w-BAs by AFQMC => E_coh 4.626 eV atom⁻¹